| Compound | System | Functional | Remark | Vertical ionization energy [eV] | Adiabatic ionization energy [eV] | Vertical electron affinity [eV] | Adiabatic electron affinity [eV] | Anion vertical detachment energy [eV] |
|---|---|---|---|---|---|---|---|---|
| gaseous Pd(CO)3 | name: tricarbonylpalladium | r²SCAN-D4//ωB97X-D3(BJ) | not checked against measurements | 9.33 | 8.60 | 0.98 | 1.22 | 1.24 |